Formula	Space group	System	observed	Method	Remark	E_surf [J m-2]
orthorhombic W4Ag	No. 69	(010) facet, 8.9 Å film	-	EAM (force field)	-	2.13
orthorhombic Nb2AsP	No. 44	(010) facet, 6.9 Å film	-	PET-MAD-S 1.6 (machine-learned potential)	-	2.49
tetragonal Rb2SiBrI5	No. 107	(100) facet, 7.9 Å film	-	r2SCAN	-	0.09
bct In	-	(001) facet, 13.7 Å film	In (I4/mmm): mean surface energy 0.674 J/m² (high temperature, near melting point)	optB88-vdW	-	0.48
4H-ZnS	-	(10-10) facet, 10.0 Å film	-	PBE	-	0.50
monoclinic Ag2Te	-	(010) facet, 4.4 Å film	-	LDA	doubtful: it includes the strain energy of another functional's geometry	0.46
monoclinic CdHgZn2S4	No. 8	(010) facet, 5.9 Å film	-	PBE+D3	doubtful: it includes the strain energy of another functional's geometry	0.49
orthorhombic TiO2	No. 62	(001) facet, 9.0 Å film	TiO2 (rutile, P42/mnm): mean surface energy 2.2 J/m² (calorimetry)	PBEsol	-	0.79
orthorhombic LaSO	No. 64	(110) facet, 13.4 Å film	-	PBEsol	-	0.96
δ′-NbN	P63/mmc	(10-10) surface, 5.1 Å film	-	CHGNet 0.3.0 (machine-learned potential)	-	0.80
tetragonal Sr2ZrTiO6	No. 87	(100) facet, 11.2 Å film	-	SevenNet-0+D3(BJ) (machine-learned potential)	-	1.28
orthorhombic NiSi	No. 59	(010) facet, 8.2 Å film	-	PBEsol	-	1.91
trigonal CdHgZnTe3	No. 156	(11-20) facet, 9.0 Å film	-	PBEsol	-	0.22
orthorhombic tridymite (SiO2)	No. 20	(110) facet, 4.4 Å film	SiO2 (amorphous): mean surface energy 0.259 J/m² (296 K, surface enthalpy, dried precipitated silica gel, heat of solution calorimetry)	MACE-MPA-0+D3(BJ) (machine-learned potential)	-	0.69
trigonal In2PAs	No. 156	(11-20) facet, 8.6 Å film	-	WC	doubtful: it includes the strain energy of another functional's geometry	0.54
CdTe	-	(110) facet, 11.5 Å film	-	PBE	doubtful: it includes the strain energy of another functional's geometry	0.28
tetragonal Ba2IrO4	No. 139	(001) facet, 19.6 Å film	-	LDA	-	0.56
monoclinic ZrTiGe2Si2	No. 5	(100) facet, 8.7 Å film	-	PET-MAD-S 1.6 (machine-learned potential)	-	1.40
rutile CrO2	-	(100) facet, 8.9 Å film	-	PET-OMat-S (machine-learned potential)	-	1.21
orthorhombic Pt2AgCu3	No. 38	(010) facet, 3.7 Å film	-	r2SCAN	doubtful: it includes the strain energy of another functional's geometry	1.60
orthorhombic InCl	No. 63	(001) facet, 20.3 Å film	-	PET-OMAD-S (machine-learned potential)	-	0.18
tetragonal WSi2	-	(101) facet, 9.0 Å film	-	PBEsol	doubtful: it includes the strain energy of another functional's geometry	2.46
monoclinic TlAlPAs	No. 6	(010) facet, 18.7 Å film	-	PET-OMat-S (machine-learned potential)	-	0.40
α-NaFeO2-type KBiS2	-	(11-20) facet, 8.2 Å film	-	PBEsol	-	0.36
InGa2Al2As5	R3m	(11-20) surface, 8.1 Å film	-	PBEsol	-	0.66
trigonal HgCd2S2Se	No. 156	(11-20) facet, 6.4 Å film	-	LDA	doubtful: it includes the strain energy of another functional's geometry	0.44
hexagonal Pb3Sn	No. 194	(0001) facet, 5.6 Å film	-	CHGNet 0.3.0 (machine-learned potential)	-	0.14
B2 ScAg	-	(110) facet, 4.9 Å film	-	r²SCAN+rVV10	doubtful: it includes the strain energy of another functional's geometry	1.38
monoclinic Ga3AlP2As2	No. 8	(010) facet, 7.9 Å film	-	r2SCAN	doubtful: it includes the strain energy of another functional's geometry	0.82
orthorhombic HfTa2ZrNbC5	No. 44	(010) facet, 9.0 Å film	-	r2SCAN	doubtful: it includes the strain energy of another functional's geometry	1.53
HfTaSi	Fmmm	(110) surface, 8.9 Å film	-	LDA	doubtful: it includes the strain energy of another functional's geometry	2.68
tetragonal MnCoAl2	No. 123	(110) facet, 5.9 Å film	-	PBEsol	-	2.33